* L12 Al3Ti in #221, Cu-for-Ti substitution, 1 of 8 replaced: HSE06 substitutional energy 1.63 eV
* Cd5MgS6 in #156, As-for-S substitution (site 2 of 6), 1 of 18 replaced: LDA (remark: doubtful: it includes the strain energy of another functional's geometry) substitutional energy 2.38 eV
* BaMg2Sb2 in C2/c, Se substituting for Sb, 1 in 16: MACE-MPA-0 (machine-learned potential) substitutional energy -1.34 eV
* GeBi2Te4 in R-3m, K substituting for Bi, 1 in 8: r²SCAN-L (remark: doubtful: it includes the strain energy of another functional's geometry) substitutional energy -0.05 eV